Relaxed structures from a DFT study of B on C's site next to Mg on Si's site in SiC (P63mc); 4H polytype, on the hexagonal site of Si and the quasi-cubic site of C

They can include metastable forms, forms that only their symmetry keeps from distorting, and reference structures, such as a clean host or a free molecule. Many lattices were held, and may come from another functional. Learned potentials proposed many of the starting structures, and made any amorphous part.

A supercell with the defect (1 B, 79 C, 1 Mg and 79 Si atoms, net moment 1 μB), relaxed in HSE06:
160
Lattice="-6.1558 10.6622 0 7.6948 -2.6655 -10.0772 -12.3116 -5.3311 0" pbc="T T T"
Si -6.156 -0.001 -10.076
Si -3.08 -0.005 -10.075
Si 1.54 2.672 -10.075
C -6.295 -5.272 -8.278
C -2.861 -5.229 -8.286
B -10.77 2.29 -8.331
C -7.707 -2.653 -8.194
C -4.621 -2.675 -8.188
C -1.526 -2.65 -8.188
C 1.524 -2.66 -8.19
C 4.571 -2.661 -8.189
C -9.235 -0.008 -8.191
C -6.153 -0.003 -8.185
C -3.082 -0.005 -8.185
C -0.006 0.006 -8.188
C 3.05 0.005 -8.192
C -7.64 2.667 -8.179
C -4.598 2.665 -8.186
C -1.54 2.658 -8.188
C 1.538 2.674 -8.185
C -6.123 5.34 -8.189
C -3.075 5.334 -8.188
C -0.015 5.307 -8.189
Si -6.167 -3.571 -7.569
Si -0.001 -3.55 -7.554
Si -3.072 -3.531 -7.55
Si -7.685 -0.894 -7.551
Si -4.62 -0.898 -7.557
Si -1.541 -0.879 -7.556
Si 1.525 -0.885 -7.561
Si 4.597 -0.879 -7.57
Si -6.123 1.772 -7.552
Si -3.073 1.769 -7.558
Si 0 1.78 -7.56
Si 3.072 1.778 -7.561
Si -4.6 4.438 -7.553
Si -1.553 4.427 -7.555
Si -3.103 7.112 -7.558
Mg -4.612 -6.223 -7.543
Si -9.123 1.764 -7.479
Si -7.643 4.43 -7.538
Si 1.533 4.446 -7.549
Si -0.109 7.077 -7.498
C -7.692 -6.223 -5.668
C -9.235 -3.555 -5.667
C -6.154 -3.572 -5.669
C -3.079 -3.566 -5.661
C -10.774 -0.881 -5.659
C -7.692 -0.897 -5.66
C -4.62 -0.898 -5.665
C -1.541 -0.891 -5.664
C 1.537 -0.887 -5.667
C -6.148 1.771 -5.658
C -3.078 1.772 -5.665
C 0 1.779 -5.668
C -7.685 4.438 -5.65
C -4.614 4.441 -5.66
C -1.542 4.441 -5.664
C -6.157 7.107 -5.661
C -3.084 7.11 -5.664
C -12.333 1.768 -5.619
C -9.206 1.765 -5.611
C -10.754 4.415 -5.494
Si -6.137 -5.352 -5.025
Si -7.687 -2.679 -5.045
Si -4.62 -2.678 -5.044
Si -1.543 -2.67 -5.043
Si -9.226 -0.009 -5.024
Si -6.153 -0.006 -5.037
Si -3.083 -0.006 -5.047
Si 0 0.002 -5.048
Si 3.086 -0.002 -5.05
Si -13.861 2.672 -5.024
Si -10.768 2.662 -5.004
Si -7.677 2.665 -5.013
Si -4.613 2.663 -5.04
Si -1.54 2.666 -5.048
Si 1.541 2.669 -5.049
Si -9.237 5.313 -5.011
Si -6.15 5.332 -5.033
Si -3.077 5.336 -5.041
Si -0.006 5.327 -5.025
Si -4.617 8 -5.043
C -9.228 -5.333 -3.161
C -10.771 -2.659 -3.163
C -7.69 -2.672 -3.154
C -4.617 -2.671 -3.152
C -3.087 -0.004 -3.162
C -0.003 0.004 -3.16
C -4.621 2.665 -3.155
C -1.545 2.672 -3.166
C -3.078 5.339 -3.157
C -7.699 7.995 -3.156
C -4.614 7.999 -3.156
C -12.314 -0.005 -3.14
C -9.231 -0.004 -3.141
C -6.157 -0.003 -3.148
C -10.772 2.639 -3.113
C -13.855 2.668 -3.137
C -7.688 2.667 -3.132
C -12.319 5.331 -3.128
C -9.215 5.336 -3.12
C -6.151 5.334 -3.144
Si -10.76 -4.437 -2.554
Si -1.555 0.897 -2.552
Si -7.692 -4.444 -2.515
Si -12.316 -1.779 -2.529
Si -9.223 -1.777 -2.534
Si -6.153 -1.781 -2.523
Si -3.08 -1.778 -2.525
Si -13.851 0.89 -2.517
Si -10.772 0.877 -2.502
Si -7.692 0.888 -2.515
Si -4.619 0.889 -2.523
Si -15.39 3.559 -2.518
Si -12.308 3.551 -2.51
Si -9.235 3.552 -2.509
Si -6.152 3.559 -2.513
Si -3.087 3.563 -2.538
Si -10.769 6.214 -2.516
Si -7.688 6.222 -2.508
Si -4.614 6.225 -2.521
Si -6.157 8.881 -2.548
C -10.752 -4.428 -0.669
C -1.567 0.909 -0.672
C -3.1 3.572 -0.659
C -6.158 8.869 -0.655
C -12.317 -1.779 -0.635
C -9.211 -1.766 -0.645
C -6.151 -1.775 -0.625
C -13.85 0.889 -0.62
C -10.772 0.88 -0.61
C -7.693 0.893 -0.621
C -4.62 0.892 -0.626
C -15.39 3.561 -0.619
C -12.312 3.553 -0.614
C -9.235 3.553 -0.614
C -6.159 3.562 -0.62
C -13.85 6.222 -0.616
C -10.77 6.222 -0.618
C -7.691 6.224 -0.614
C -4.617 6.23 -0.624
C -9.233 8.888 -0.626
Si -10.762 -2.658 -0.057
Si -0.01 0.032 -0.136
Si -7.688 -2.665 -0.004
Si -12.314 -0.007 -0.001
Si -9.23 0.002 -0.001
Si -6.158 0.001 -0.003
Si -3.081 0.003 -0.005
Si -7.697 2.669 0
Si -4.622 2.672 -0.006
Si -1.571 2.679 -0.028
Si -15.388 5.334 0.001
Si -12.308 5.331 0
Si -9.233 5.33 -0.001
Si -3.083 5.333 -0.009
Si -10.771 7.996 -0.002
Si -7.7 8 -0.004
Si -4.617 8.005 -0.008
